DFT results

With r²SCAN molecular dynamics, we obtain for the recoil ejection of Cl from the surface of aminated monoclinic HfO2(001), with 3.8 bridging NH2 and 3.8 bridging OH per nm², then modified (added HCl: 0.9 per nm²) (individual trajectory of chlorine recoiling perpendicularly outward from 0.25 Å below the slab's highest atom, initial kinetic energy 6.103 eV, 1 Cl–Hf bond to the surface, 0 K, 1.06 nm² cell) a magnetization integrated over the atomic spheres of the Cl at 8.8 fs of 0.00 μB, a magnetization integrated over the atomic spheres of the Cl at 19.3 fs of 0.00 μB, a magnetization integrated over the atomic spheres of the Cl at 28.3 fs of 0.00 μB, a magnetization integrated over the atomic spheres of the Cl at 38.8 fs of 0.00 μB and a magnetization integrated over the atomic spheres of the Cl at 50.8 fs of 0.00 μB.

Calculations on the recoil ejection of Cl from the surface of HCl-modified a-InGaZnO4 (1.7 HCl per nm² added to the bare surface) (individual trajectory of chlorine recoiling perpendicularly outward from 0.61 Å below the slab's highest atom, initial kinetic energy 5.158 eV, 1 Cl–Ga bond to the surface, 0 K, 1.16 nm² cell) with r²SCAN molecular dynamics (remark: a learned potential made the glass) yield a magnetization integrated over the atomic spheres of the Cl at 115.3 fs of 0.41 μB.